Calculated properties

When Al substituting for Hf near the a-HfO<sub>2</sub>/a-Al<sub>2</sub>O<sub>3</sub> interface (2.2 Å into the amorphous HfO2 from interface 2, at a site bonded to 6 O) is calculated with HISS (remark: one site in one model; a metastable level in HSE06; involves a charge at which the stack's own anions bond to each other; not converged with the cell's size; the same calculation in HSE06 missed its lab check), the thermodynamic transition level ε(+1/0) relative to the valence band maximum of amorphous HfO<sub>2</sub> is 2.19 eV.
When oxygen-vacancy–hydrogen complex near the interface of an amorphous HfO<sub>2</sub> film on amorphous SiO<sub>2</sub> (5.5 Å into the amorphous SiO2 from interface 1) is calculated with hybrid DFT (HSE06) (remark: one site in one model; one charge is only metastable; the passivant doesn't stay bonded at the defect; this method missed its lab check), the thermodynamic transition level ε(+2/+1) relative to the valence band maximum of amorphous HfO<sub>2</sub> is -0.88 eV.